Simulation summary

TlSe-type InGaSe2 (space group I4/mcm) (started as I4/mcm) was studied in LDA (remark: doubtful: it includes the strain energy of another functional's geometry), where its heat of formation equals -0.43 eV/atom. Within PET-OMAD-S (machine-learned potential), TlPbBr3 (space group R-3c) is found to have a heat of formation of -0.93 eV/atom. monoclinic SbTeSe₄ (space group C2/c) was studied in PET-OMAD-S (machine-learned potential) (remark: doubtful: it includes the strain energy of another functional's geometry), where its heat of formation equals -0.08 eV/atom. Within MACE-MPA-0 (machine-learned potential), orthorhombic Mn₅Fe₆Si (space group Immm) is found to have a heat of formation of -0.06 eV/atom.